Compound	Case	Method	Remark	Result
beta-Ga2O3	P at the O position, 3-fold Ga-coordinated O site, mean distance 1.91 Å, total magnetic moment 0 μB for q = +1 and 1 μB for q = 0, metastable configuration for q = +1	HSE06	one charge is never the lowest (negative U)	mass-weighted structural difference ΔQ = (Σ mi ΔR_i²)^½ between charge states +1 and 0 5.75 amu^½ Å; ΔR_max between charge states +1 and 0 0.89 Å
substitutional Co on the Ru site at the Σ5(210)[001] symmetric tilt grain boundary of CsCl-type RuAl	with 0.84 solute atoms per square nanometre	LDA + Landauer transport	the same calculation in r2SCAN missed its lab check on pure metals' clean boundaries; what a magnetic solute adds depends strongly on the functional; may not be converged	RA_↑ 3.61 fΩ m²; RA_↓ 3.55 fΩ m²